Computed values

HSE06 on r²SCAN geometries gives an O atom (bonded to 1 In and 2 Ga; 3.04 Å from the defect) at interstitial H (charge -1; as H on metal; nearest metals In at 1.8 Å, In at 1.9 Å, Zn at 2.6 Å, Ga at 2.8 Å and In at 3.4 Å) in low-density a-InGaZnO4 (ρ = 5.24 g/cm³) (remark: such values missed their lab check; a learned potential made the glass; usually not the lowest form at this charge; includes a lasting rearrangement of the glass) a quadrupole coupling C_Q of ¹⁷O of 4.96 MHz.